| Crystal | Space group | System | Theory | Remark | Change in the relaxed work of separation per O atom (its segregation energy from the crystal to the new surface, negative if it embrittles) [eV] | Relative change in the relaxed work of separation (from the pure crystal's) [%] | Relaxed work of separation (both faces together) [J/m²] |
|---|---|---|---|---|---|---|---|
| Co | P63/mmc | cleavage through a sheet of interstitial O in the (0001) plane, 4.78 O per nm² or 1 per 4 primitive cells of the plane, neutral cell, cut between atomic planes 1.98 Å apart | DFT (PBEsol) | not checked against measurements | -2.81 | -42.4 | 2.92 |